compound & symmetry & system & functional & remark & result \\
\hline
SrSnO$_3$ & Cmcm & uniaxial [100] strain of +0.8% & DFT (r2SCAN) & - & lowest zone-center optical phonon frequency (negative if imaginary) 92.66 cm⁻¹; mean clamped-ion dielectric constant 3.957; directionally averaged long-wavelength refractive index 1.989 \\
HfZrPtS$_6$ & P3m1 & - & HSE06+D3(BJ) & - & computed energy gap 1.32 eV \\
In2CuSn & Pm & - & rev-vdW-DF2 & - & DOS within ~0.2 eV of E$_F$ 0.409 states/eV per atom; Fermi velocity averaged over the Fermi surface 8.448 10⁵ m/s \\
Cu$_5$Al & P$\bar{6}$2m & - & hybrid DFT (HSE06) & doubtful: it includes the strain energy of another functional's geometry & ΔH$_f$ -0.13 eV/atom \\